Simulation summary

Within r²SCAN+SOC, Y2CoGa8 (space group P4/mmm) (structure optimized with r2SCAN) is found to have an average Fermi velocity of 7.56 ×10⁵ m/s.

Within DFT-HSE06, YCu2Ge2 (space group I4/mmm) (structure optimized with r2SCAN) is found to have an average Fermi velocity of 9.76 ×10⁵ m/s.

CsCl-type YMg (structure optimized with r2SCAN) was studied in DFT-PBEsol, where its average Fermi velocity equals 3.42 ×10⁵ m/s.

Within r²SCAN+SOC, Li3Pb (space group Fm-3m) (structure optimized with r2SCAN) is found to have an average Fermi velocity of 7.60 ×10⁵ m/s.

Within DFT-HSE06, HfRuSb (space group F-43m) (r2SCAN structure) is found to have an average Fermi velocity of 4.36 ×10⁵ m/s.

HfCuSiAs (space group P4/nmm) (r2SCAN structure) was studied in DFT-r2SCAN, where its average Fermi velocity equals 7.60 ×10⁵ m/s.

Within DFT-PBEsol, filled skutterudite LaFe4P12 (structure optimized with r2SCAN) is found to have an average Fermi velocity of 1.89 ×10⁵ m/s.

YZnGa (space group P6_3/mmc) (structure optimized with r2SCAN) was studied in r²SCAN+SOC, where its average Fermi velocity equals 6.13 ×10⁵ m/s.

Ta2Be (space group I4/mcm) (structure optimized with r2SCAN) was studied in DFT-r2SCAN, where its average Fermi velocity equals 4.46 ×10⁵ m/s.

NiPdGe (space group P4/nmm) (structure optimized with r2SCAN) was studied in r²SCAN+SOC, where its average Fermi velocity equals 6.42 ×10⁵ m/s.

Within DFT-HSE06, bcc mercury (structure optimized with r2SCAN) (remark: the lattice has imaginary phonons at 295 K in one or more functionals) is found to have an average Fermi velocity of 14.1 ×10⁵ m/s.

La3In4Ge (space group I4/mcm) (structure optimized with r2SCAN) was studied in DFT-PBEsol, where its average Fermi velocity equals 2.90 ×10⁵ m/s.

silver indium selenide (AgInSe2) (space group R-3m) (structure optimized with r2SCAN) was studied in DFT-r2SCAN (remark: it has a gap, or nearly one, in some functional, so may be no metal; the lattice has imaginary phonons at 295 K in one or more functionals), where its average Fermi velocity equals 3.39 ×10⁵ m/s.

Nb4NiSi (space group P4/mcc) (r2SCAN structure) was studied in r²SCAN+SOC, where its average Fermi velocity equals 2.31 ×10⁵ m/s.

Within DFT-HSE06, Rh2B (space group Pnma) (r²SCAN meta-GGA geometry, axes labelled c, a, b from longest to shortest) is found to have an average Fermi velocity of 3.66 ×10⁵ m/s.

LuNi2Si2 (space group I4/mmm) (structure optimized with r2SCAN) was studied in r²SCAN+SOC, where its average Fermi velocity equals 5.35 ×10⁵ m/s.